Calculated properties

| formula | method | interface energy [J/m²] |
|---|---|---|
| ZnTe(110) covered by Ti | DFT (r2SCAN) | 0.00 |
| Ge(110) covered by Ni2Si | DFT (r2SCAN) | 1.16 |
| In2AsP(110) covered by TiGa3 | DFT (r2SCAN) | 1.05 |
| Si(110) covered by Gd3Si5, with Ga segregation | DFT (r2SCAN) | 0.88 |
| InAlP2(001) covered by TiRh3 | DFT (r2SCAN) | -0.24 |
| Ta3Au on AlN(10-10) | DFT (r2SCAN) | 2.20 |
| AlAs(110) covered by K | DFT (r2SCAN) | 0.03 |
| RhPb2 on Si(111) | DFT (r2SCAN) | -0.05 |
| InP(110) covered by HfNi2Si2 | DFT (r2SCAN) | 1.03 |
| YZn12 on 6H-SiC(0001) | DFT (r2SCAN) | 1.96 |
| ScB12 on diamond(001) | DFT (r2SCAN) | 1.87 |
| InGaAs2(001) covered by ScAs | DFT (r2SCAN) | 1.22 |